Computed values

Fr4SbAs5 (space group Cm)
functional: HSE06
calculated density: 5.160 g/cm³
average nearest-neighbour interatomic distance: 2.972 Å
a: 10.02 Å
unit-cell edge length b: 10.88 Å
unit cell dimension c: 9.517 Å
lattice angle β of the conventional cell: 120.5 degrees

TiAlO3 (space group Pnma)
functional: r²SCAN
calculated density: 4.558 g/cm³
average nearest-neighbour interatomic distance: 1.913 Å
a: 5.194 Å
unit-cell edge length b: 7.101 Å
unit cell dimension c: 4.854 Å
mean nearest-neighbour (NN) distance of aluminum for a coordination number of 6: 1.892 Å

Cd5Se2STe2 (space group Imm2)
functional: HSE06
calculated density: 5.468 g/cm³
average nearest-neighbour interatomic distance: 2.655 Å
a: 4.422 Å
unit-cell edge length b: 22.21 Å
unit cell dimension c: 6.231 Å
mean nearest-neighbour (NN) distance of sulfur for a coordination number of 4: 2.589 Å

orthorhombic SrCa₃Si₂ (space group Pmc2₁, No. 26)
functional: HSE06
calculated density: 2.508 g/cm³
average nearest-neighbour interatomic distance: 3.062 Å
a: 4.878 Å
unit-cell edge length b: 9.075 Å
unit cell dimension c: 7.897 Å
mean nearest-neighbour (NN) distance of silicon for a coordination number of 9: 3.248 Å

monoclinic HfVSe₃Te (space group Pm, No. 6)
functional: r²SCAN+D3(BJ)
calculated density: 6.809 g/cm³
average nearest-neighbour interatomic distance: 2.592 Å
a: 6.301 Å
unit-cell edge length b: 3.628 Å
unit cell dimension c: 12.67 Å
lattice angle β of the conventional cell: 90.08 degrees

monoclinic Ba₄H₄Se₄I₃Br (space group Cm, No. 8)
functional: r²SCAN
calculated density: 3.973 g/cm³
average nearest-neighbour interatomic distance: 2.383 Å
a: 23.57 Å
unit-cell edge length b: 5.455 Å
unit cell dimension c: 9.416 Å
lattice angle β of the conventional cell: 113.4 degrees

orthorhombic La₂SeS₃ (space group Imm2, No. 44)
functional: HSE06
calculated density: 4.632 g/cm³
average nearest-neighbour interatomic distance: 2.619 Å
a: 4.267 Å
unit-cell edge length b: 13.64 Å
unit cell dimension c: 5.578 Å
mean shortest distance from Se to any other atom: 2.239 Å

Co3NiB4 (space group Cm)
functional: r²SCAN
calculated density: 7.519 g/cm³
average nearest-neighbour interatomic distance: 1.935 Å
a: 5.747 Å
unit-cell edge length b: 5.978 Å
unit cell dimension c: 3.861 Å
lattice angle β of the conventional cell: 111.9 degrees

monoclinic IrRh₂Co₃Ni₂ (space group C2/m, No. 12)
functional: r²SCAN
calculated density: 11.70 g/cm³
average nearest-neighbour interatomic distance: 2.565 Å
a: 7.073 Å
unit-cell edge length b: 7.430 Å
unit cell dimension c: 5.141 Å
lattice angle β of the conventional cell: 133.4 degrees

orthorhombic Ta₂SiGe₃ (space group Amm2, No. 38)
functional: r²SCAN
calculated density: 10.72 g/cm³
average nearest-neighbour interatomic distance: 2.734 Å
a: 4.743 Å
unit-cell edge length b: 4.741 Å
unit cell dimension c: 8.376 Å
mean nearest-neighbour (NN) distance of germanium for a coordination number of 10: 2.763 Å

monoclinic Ba₂BiSbO₆
functional: r²SCAN
calculated density: 7.405 g/cm³
average nearest-neighbour interatomic distance: 2.180 Å
a: 10.47 Å
unit-cell edge length b: 6.042 Å
unit cell dimension c: 6.096 Å
lattice angle β of the conventional cell: 125.3 degrees

monoclinic Ta₇VCr₂Rh₂ (space group Cm, No. 8)
functional: r²SCAN
calculated density: 14.20 g/cm³
average nearest-neighbour interatomic distance: 2.692 Å
a: 8.870 Å
unit-cell edge length b: 8.838 Å
unit cell dimension c: 5.337 Å
lattice angle β of the conventional cell: 114.5 degrees